DFT results

formula & symmetry & method & remark & mixing enthalpy with respect to Fm$\bar{3}$m LaAg$_2$In and Fm$\bar{3}$m LaAg$_2$Mg [meV per atom] \\
\hline
La$_4$Ag$_8$MgIn$_3$ & Pm$\bar{3}$m & PET-MAD-S 1.6 (machine-learned potential) & doubtful: the cell and its end members may not have kept one structure & 0.061 \\